Relaxed structures from a DFT study of Be on Si's site at the perfect screw dislocation in Si (Fd-3m)

They can include metastable forms and reference structures, such as a clean host or a free molecule. Learned potentials proposed many of the starting structures, and made any amorphous part.

The defect in the dipole's cell (BeSi575), relaxed in r2SCAN:
576
Lattice="20.3435 -18.8596 1.9249 19.8426 18.8596 -1.9245 0 0 15.3992" pbc="T T T"
Si 28.902 9.789 -0.942
Si 13.283 8.975 -0.696
Si 26.663 9.06 -0.724
Si 13.28 6.618 -0.628
Si 15.5 9.789 -0.559
Si 24.414 13.006 -0.571
Si 17.763 5.883 -0.461
Si 24.444 5.921 -0.522
Si 19.974 9.043 -0.494
Si 22.197 9.845 -0.531
Si 15.497 12.153 -0.533
Si 22.189 12.204 -0.484
Si 17.72 12.945 -0.452
Si 19.983 6.686 -0.447
Si 17.791 3.527 -0.318
Si 17.697 15.301 -0.325
Si 19.911 16.11 -0.296
Si 19.849 18.462 -0.051
Si 15.733 0.365 -0.027
Si 39.058 0.394 0.004
Si 13.569 -0.455 0.051
Si 5.598 0.439 0.082
Si 28.759 0.503 0.292
Si 24.635 -3.512 0.396
Si 13.503 -2.816 0.364
Si 5.489 2.785 0.359
Si 34.413 3.432 0.378
Si 26.853 -2.707 0.537
Si 11.319 -3.71 0.648
Si 7.721 3.51 0.609
Si 11.309 -6.031 0.725
Be 32.369 2.636 0.726
Si 7.713 5.886 0.703
Si 29.144 -6.658 0.833
Si 30.042 6.62 0.868
Si 30.034 8.991 0.928
Si 9.928 6.659 1.047
Si 9.927 9.025 0.966
Si 9.061 -6.705 1.051
Si 31.359 -5.877 1.171
Si 27.779 5.983 1.183
Si 12.161 9.776 1.183
Si 25.552 9.842 1.246
Si 31.338 -3.493 1.257
Si 12.205 2.679 1.35
Si 27.769 3.664 1.261
Si 14.41 5.851 1.344
Si 25.547 12.207 1.304
Si 6.765 -2.67 1.382
Si 16.631 6.655 1.437
Si 23.328 6.705 1.412
Si 16.623 9.015 1.382
Si 23.321 9.062 1.376
Si 18.846 9.813 1.429
Si 14.362 12.968 1.357
Si 4.545 -3.49 1.501
Si 33.542 -2.684 1.463
Si 25.574 2.788 1.536
Si 14.425 3.49 1.493
Si 21.106 5.905 1.485
Si 18.836 12.17 1.468
Si 21.057 12.971 1.463
Si 10.286 -0.554 1.605
Si 18.915 2.739 1.64
Si 21.128 3.548 1.619
Si 21.027 15.325 1.6
Si 33.426 -0.273 1.741
Si 25.492 0.431 1.846
Si 23.328 -0.384 1.921
Si 2.197 0.418 1.905
Si 12.404 0.353 1.885
Si 18.985 0.387 1.906
Si 35.691 0.412 1.881
Si 16.779 -0.432 1.956
Si 6.678 -0.343 2.029
Si 19.157 -16.114 2.18
Si 21.37 -15.304 2.202
Si 21.274 -3.54 2.21
Si 16.829 -2.786 2.188
Si 35.651 2.754 2.242
Si 21.351 -12.949 2.335
Si 19.088 -6.701 2.342
Si 14.618 -3.595 2.294
Si 23.484 -2.725 2.256
Si 4.364 3.574 2.286
Si 16.884 -12.222 2.382
Si 23.569 -12.148 2.409
Si 16.88 -9.866 2.432
Si 23.567 -9.79 2.441
Si 19.098 -9.057 2.385
Si 14.631 -5.952 2.425
Si 21.305 -5.894 2.35
Si 14.681 -13.064 2.488
Si 25.788 -6.627 2.513
Si 10.155 -2.78 2.515
Si 31.146 3.479 2.503
Si 12.417 -9.108 2.631
Si 25.786 -8.982 2.577
Si 12.418 -6.756 2.636
Si 28.033 -3.493 2.58
Si 28.024 -5.86 2.699
Si 8.816 2.868 2.655
Si 28.791 0.574 2.815
Si 31.149 5.826 2.751
Si 8.712 0.561 2.932
Si 28.901 9.808 2.908
Si 7.939 -5.879 3.041
Si 11.061 5.854 3.041
Si 32.503 -6.728 3.093
Si 28.926 2.878 3.115
Si 7.948 -3.507 3.157
Si 30.241 -2.76 3.214
Si 11.064 3.486 3.183
Si 13.285 6.644 3.226
Si 26.67 6.706 3.165
Si 13.276 9.009 3.157
Si 26.668 9.063 3.151
Si 24.444 5.928 3.334
Si 15.498 9.807 3.281
Si 22.194 9.838 3.315
Si 15.486 12.173 3.301
Si 24.411 12.995 3.267
Si 34.685 -3.511 3.396
Si 17.756 5.876 3.385
Si 19.978 6.681 3.398
Si 19.971 9.038 3.353
Si 22.187 12.196 3.362
Si 17.711 12.956 3.394
Si 36.914 -2.757 3.529
Si 3.396 -2.719 3.482
Si 15.564 2.701 3.475
Si 17.78 3.518 3.526
Si 24.459 3.573 3.459
Si 17.684 15.314 3.522
Si 22.246 2.768 3.566
Si 19.901 16.114 3.555
Si 26.764 -0.339 3.717
Si 3.242 -0.378 3.819
Si 36.863 -0.403 3.761
Si 15.604 0.357 3.831
Si 22.285 0.417 3.833
Si 32.475 0.413 3.842
Si 39.077 0.397 3.824
Si 19.829 18.464 3.82
Si 13.38 -0.461 3.933
Si 20.096 -0.401 3.861
Si 5.409 0.434 3.9
Si 22.496 -16.092 4.1
Si 18.034 -15.331 4.139
Si 17.949 -3.57 4.129
Si 20.159 -2.753 4.106
Si 30.375 -0.538 4.125
Si 24.632 -3.487 4.242
Si 13.489 -2.807 4.212
Si 5.476 2.793 4.211
Si 34.505 3.494 4.24
Si 18.019 -12.978 4.283
Si 24.69 -12.931 4.336
Si 20.236 -12.174 4.272
Si 20.225 -9.819 4.312
Si 15.755 -6.731 4.338
Si 22.438 -6.657 4.3
Si 17.972 -5.925 4.26
Si 13.534 -12.258 4.44
Si 15.758 -9.088 4.371
Si 22.446 -9.015 4.352
Si 24.659 -5.849 4.394
Si 26.85 -2.664 4.359
Si 32.266 2.723 4.39
Si 26.913 -12.149 4.506
Si 13.543 -9.902 4.511
Si 26.912 -9.794 4.518
Si 11.259 -3.535 4.462
Si 7.66 3.684 4.495
Si 11.268 -5.911 4.56
Si 7.672 6.004 4.569
Si 29.145 -6.682 4.688
Si 30.019 6.659 4.716
Si 29.14 -9.04 4.762
Si 9.93 9.028 4.818
Si 30.021 9.016 4.786
Si 9.055 -6.684 4.906
Si 9.924 6.669 4.893
Si 31.396 -6.012 5.008
Si 31.406 -3.693 5.077
Si 27.804 3.509 5.138
Si 27.805 5.884 5.051
Si 12.158 9.783 5.061
Si 25.536 9.867 5.094
Si 6.775 -2.703 5.202
Si 12.216 2.65 5.228
Si 14.41 5.839 5.19
Si 16.622 9.019 5.225
Si 23.315 9.065 5.227
Si 25.533 12.22 5.158
Si 14.378 12.925 5.234
Si 4.552 -3.507 5.338
Si 14.435 3.475 5.346
Si 21.099 5.91 5.334
Si 16.63 6.655 5.284
Si 23.319 6.708 5.262
Si 18.848 9.814 5.275
Si 18.838 12.173 5.311
Si 21.062 12.974 5.309
Si 33.587 -2.787 5.353
Si 25.576 2.787 5.392
Si 21.036 15.332 5.443
Si 8.692 0.529 5.454
Si 18.907 2.741 5.486
Si 21.119 3.555 5.466
Si 6.574 -0.377 5.734
Si 33.656 -0.43 5.658
Si 18.965 0.388 5.732
Si 25.681 0.443 5.66
Si 16.776 -0.433 5.76
Si 23.457 -0.373 5.761
Si 2.196 0.416 5.802
Si 35.823 0.375 5.751
Si 12.301 0.323 5.879
Si 19.168 -16.115 6.023
Si 21.381 -15.311 6.049
Si 16.823 -2.784 6.029
Si 14.614 -3.596 6.139
Si 21.286 -3.529 6.064
Si 23.501 -2.715 6.113
Si 35.669 2.712 6.098
Si 4.362 3.572 6.142
Si 21.359 -12.956 6.184
Si 16.886 -12.211 6.23
Si 19.101 -9.05 6.237
Si 19.092 -6.694 6.195
Si 21.311 -5.886 6.202
Si 14.663 -13.011 6.333
Si 23.578 -12.154 6.26
Si 16.88 -9.854 6.282
Si 23.568 -9.798 6.291
Si 14.631 -5.951 6.266
Si 25.793 -9.015 6.421
Si 12.41 -6.739 6.439
Si 25.785 -6.652 6.356
Si 28.004 -3.5 6.399
Si 8.824 2.754 6.362
Si 31.121 3.49 6.449
Si 12.41 -9.096 6.453
Si 28.008 -5.866 6.54
Si 10.165 -2.889 6.508
Si 30.355 -0.574 6.645
Si 31.136 5.854 6.582
Si 10.267 -0.582 6.783
Si 28.893 9.812 6.763
Si 7.922 -5.874 6.9
Si 30.251 -2.88 6.919
Si 11.044 5.848 6.884
Si 32.5 -6.722 6.993
Si 7.918 -3.507 7.036
Si 11.031 3.479 7.005
Si 26.655 6.724 6.972
Si 13.284 8.972 7.004
Si 26.658 9.071 6.977
Si 28.912 2.764 7.085
Si 13.28 6.615 7.071
Si 15.502 9.782 7.14
Si 24.415 13.005 7.129
Si 17.763 5.888 7.237
Si 24.44 5.927 7.178
Si 19.973 9.046 7.205
Si 22.198 9.845 7.169
Si 15.501 12.141 7.165
Si 22.188 12.204 7.215
Si 17.72 12.941 7.247
Si 34.707 -3.582 7.273
Si 3.414 -2.722 7.323
Si 15.583 2.711 7.334
Si 24.448 3.572 7.308
Si 19.985 6.688 7.252
Si 36.916 -2.775 7.398
Si 22.236 2.769 7.408
Si 17.792 3.531 7.381
Si 17.699 15.296 7.375
Si 19.911 16.108 7.403
Si 32.392 0.331 7.537
Si 22.284 0.415 7.637
Si 19.849 18.459 7.65
Si 3.371 -0.378 7.677
Si 20.077 -0.401 7.687
Si 26.659 -0.371 7.703
Si 36.872 -0.426 7.665
Si 15.733 0.367 7.673
Si 39.062 0.389 7.7
Si 13.57 -0.453 7.751
Si 5.598 0.436 7.782
Si 22.493 -16.091 7.961
Si 18.039 -15.335 7.98
Si 17.94 -3.564 7.975
Si 20.151 -2.752 7.951
Si 28.778 0.536 7.975
Si 18.016 -12.983 8.128
Si 20.235 -12.178 8.116
Si 22.436 -6.663 8.15
Si 17.965 -5.921 8.11
Si 24.64 -3.505 8.094
Si 13.504 -2.813 8.063
Si 5.49 2.782 8.06
Si 34.525 3.469 8.087
Si 24.693 -12.932 8.197
Si 20.224 -9.823 8.159
Si 15.753 -9.083 8.222
Si 22.445 -9.02 8.2
Si 15.746 -6.726 8.189
Si 24.658 -5.863 8.24
Si 26.86 -2.696 8.232
Si 32.307 2.645 8.219
Si 13.527 -12.231 8.298
Si 11.32 -3.707 8.348
Si 7.721 3.508 8.308
Si 26.907 -12.13 8.405
Si 13.526 -9.868 8.359
Si 26.909 -9.779 8.396
Si 11.309 -6.027 8.425
Si 7.713 5.883 8.403
Si 29.141 -6.671 8.532
Si 29.144 -9.034 8.614
Si 30.019 6.661 8.575
Si 30.027 9.019 8.64
Si 9.927 6.654 8.748
Si 9.925 9.019 8.667
Si 9.057 -6.691 8.756
Si 31.356 -5.901 8.872
Si 27.766 6.001 8.886
Si 12.16 9.765 8.885
Si 31.348 -3.528 8.96
Si 27.751 3.683 8.956
Si 14.41 5.85 9.044
Si 25.552 9.845 8.952
Si 25.547 12.209 9.008
Si 6.766 -2.676 9.084
Si 12.205 2.679 9.05
Si 16.631 6.655 9.138
Si 23.331 6.706 9.117
Si 16.624 9.013 9.085
Si 23.322 9.064 9.079
Si 18.847 9.812 9.13
Si 14.376 12.92 9.079
Si 4.544 -3.491 9.2
Si 33.581 -2.806 9.199
Si 25.566 2.793 9.238
Si 14.425 3.491 9.193
Si 21.108 5.907 9.187
Si 18.837 12.168 9.169
Si 21.056 12.97 9.163
Si 10.286 -0.554 9.306
Si 18.916 2.742 9.342
Si 21.13 3.55 9.323
Si 21.027 15.324 9.301
Si 33.481 -0.467 9.469
Si 25.496 0.434 9.54
Si 23.331 -0.381 9.618
Si 2.198 0.416 9.604
Si 12.404 0.354 9.585
Si 18.985 0.389 9.606
Si 35.701 0.36 9.594
Si 16.78 -0.429 9.656
Si 6.678 -0.347 9.73
Si 19.158 -16.12 9.876
Si 21.37 -15.306 9.9
Si 21.275 -3.54 9.909
Si 16.83 -2.783 9.889
Si 21.35 -12.951 10.035
Si 19.087 -6.702 10.041
Si 21.305 -5.894 10.05
Si 14.619 -3.591 9.994
Si 23.485 -2.724 9.954
Si 35.659 2.701 9.96
Si 4.363 3.573 9.985
Si 16.884 -12.222 10.078
Si 23.568 -12.149 10.109
Si 16.876 -9.864 10.129
Si 23.565 -9.792 10.141
Si 19.097 -9.058 10.084
Si 14.632 -5.947 10.125
Si 14.661 -13.028 10.171
Si 25.786 -6.63 10.212
Si 10.155 -2.78 10.217
Si 12.417 -9.097 10.333
Si 25.785 -8.985 10.276
Si 12.419 -6.749 10.338
Si 28.031 -3.5 10.273
Si 31.157 3.463 10.27
Si 28.022 -5.866 10.396
Si 8.815 2.867 10.355
Si 31.163 5.823 10.422
Si 28.794 0.557 10.489
Si 8.711 0.56 10.633
Si 28.911 9.79 10.633
Si 11.06 5.853 10.742
Si 32.505 -6.742 10.797
Si 7.941 -5.883 10.752
Si 28.909 2.858 10.792
Si 7.949 -3.51 10.864
Si 30.239 -2.778 10.903
Si 11.063 3.485 10.883
Si 13.284 6.641 10.928
Si 26.677 6.707 10.877
Si 13.277 9.005 10.861
Si 26.669 9.063 10.858
Si 24.449 5.927 11.041
Si 15.501 9.795 10.994
Si 22.194 9.838 11.017
Si 15.492 12.155 11.022
Si 24.411 12.995 10.97
Si 34.709 -3.584 11.123
Si 17.756 5.876 11.087
Si 19.978 6.681 11.099
Si 19.971 9.038 11.054
Si 22.187 12.196 11.063
Si 17.715 12.949 11.101
Si 36.922 -2.779 11.239
Si 3.395 -2.72 11.183
Si 15.564 2.701 11.175
Si 17.779 3.518 11.228
Si 24.468 3.573 11.169
Si 17.689 15.305 11.231
Si 22.252 2.768 11.27
Si 19.903 16.112 11.259
Si 26.765 -0.343 11.41
Si 3.241 -0.379 11.52
Si 36.871 -0.426 11.475
Si 32.499 0.33 11.501
Si 15.604 0.357 11.532
Si 22.288 0.417 11.533
Si 39.079 0.387 11.529
Si 19.829 18.462 11.526
Si 13.379 -0.461 11.633
Si 20.098 -0.401 11.559
Si 5.408 0.433 11.601
Si 22.496 -16.094 11.8
Si 18.034 -15.347 11.836
Si 17.949 -3.571 11.828
Si 20.159 -2.753 11.805
Si 30.371 -0.557 11.798
Si 24.631 -3.489 11.94
Si 13.489 -2.807 11.913
Si 5.475 2.793 11.911
Si 18.008 -12.991 11.981
Si 24.69 -12.933 12.036
Si 20.228 -12.182 11.97
Si 20.221 -9.825 12.011
Si 15.755 -6.732 12.037
Si 22.436 -6.66 11.999
Si 17.972 -5.926 11.96
Si 34.53 3.466 11.954
Si 13.545 -12.254 12.147
Si 15.758 -9.089 12.071
Si 22.443 -9.019 12.051
Si 24.658 -5.851 12.092
Si 26.85 -2.668 12.053
Si 32.316 2.631 12.09
Si 26.912 -12.15 12.206
Si 13.542 -9.901 12.211
Si 26.911 -9.795 12.218
Si 11.259 -3.536 12.164
Si 7.66 3.685 12.195
Si 11.269 -5.914 12.265
Si 7.672 6.005 12.269
Si 29.143 -6.683 12.386
Si 29.139 -9.042 12.462
Si 30.063 6.559 12.452
Si 9.93 9.031 12.519
Si 30.045 8.951 12.503
Si 9.061 -6.695 12.622
Si 9.924 6.671 12.593
Si 31.395 -6.018 12.707
Si 31.403 -3.697 12.775
Si 27.82 5.863 12.757
Si 12.158 9.786 12.762
Si 25.536 9.865 12.798
Si 6.774 -2.702 12.904
Si 12.215 2.649 12.928
Si 27.839 3.493 12.852
Si 14.409 5.838 12.892
Si 16.624 9.012 12.933
Si 23.315 9.064 12.929
Si 25.533 12.219 12.859
Si 14.372 12.94 12.942
Si 4.551 -3.506 13.039
Si 33.587 -2.805 13.047
Si 14.433 3.473 13.047
Si 21.099 5.908 13.035
Si 16.631 6.65 12.989
Si 23.32 6.707 12.965
Si 18.849 9.812 12.978
Si 18.841 12.17 13.016
Si 21.063 12.974 13.011
Si 25.595 2.777 13.098
Si 21.038 15.331 13.146
Si 8.691 0.53 13.154
Si 18.907 2.739 13.186
Si 21.12 3.553 13.167
Si 6.573 -0.376 13.435
Si 33.651 -0.443 13.362
Si 18.965 0.386 13.432
Si 25.685 0.433 13.361
Si 16.776 -0.435 13.46
Si 23.458 -0.376 13.46
Si 2.196 0.416 13.504
Si 35.818 0.376 13.452
Si 12.301 0.322 13.579
Si 19.164 -16.123 13.726
Si 21.377 -15.315 13.747
Si 16.822 -2.787 13.729
Si 14.612 -3.601 13.839
Si 21.285 -3.532 13.763
Si 23.501 -2.718 13.813
Si 35.664 2.711 13.838
Si 4.36 3.574 13.841
Si 21.355 -12.959 13.883
Si 16.883 -12.222 13.932
Si 19.098 -9.055 13.937
Si 19.09 -6.698 13.895
Si 21.31 -5.889 13.902
Si 14.663 -13.036 14.036
Si 23.574 -12.156 13.959
Si 16.878 -9.864 13.982
Si 23.566 -9.799 13.99
Si 14.63 -5.958 13.967
Si 25.792 -9.015 14.12
Si 12.41 -6.75 14.142
Si 25.783 -6.653 14.056
Si 27.996 -3.499 14.096
Si 8.823 2.754 14.062
Si 12.414 -9.112 14.16
Si 28.007 -5.866 14.239
Si 10.165 -2.889 14.208
Si 31.226 3.218 14.226
Si 30.326 -0.571 14.307
Si 31.197 5.684 14.33
Si 10.267 -0.582 14.483
Si 7.923 -5.875 14.603
Si 30.242 -2.879 14.61
Si 11.044 5.85 14.584
Si 32.499 -6.715 14.696
Si 7.919 -3.507 14.738
Si 11.031 3.48 14.705
Si 26.663 6.711 14.675
Si 28.943 2.713 14.802
Si 34.696 -3.554 14.984
Si 3.415 -2.72 15.025
Si 15.581 2.708 15.034
Si 24.456 3.567 15.008
Si 36.915 -2.768 15.1
Si 32.316 0.476 15.09
Si 22.24 2.765 15.107
Si 22.284 0.412 15.336
Si 3.372 -0.376 15.378
Si 20.077 -0.403 15.386
Si 26.645 -0.389 15.41
Si 36.864 -0.419 15.366
Si 22.491 -16.09 15.661
Si 18.033 -15.342 15.683
Si 17.939 -3.569 15.675
Si 20.15 -2.755 15.651
Si 18.014 -12.989 15.831
Si 20.231 -12.182 15.815
Si 22.433 -6.667 15.849
Si 17.962 -5.927 15.809
Si 24.693 -12.929 15.895
Si 20.223 -9.827 15.859
Si 15.751 -9.098 15.924
Si 22.443 -9.022 15.899
Si 15.743 -6.737 15.889
Si 24.655 -5.868 15.941
Si 13.535 -12.272 16.013
Si 26.908 -12.126 16.104
Si 13.526 -9.898 16.064
Si 26.911 -9.774 16.095
Si 29.146 -9.025 16.313
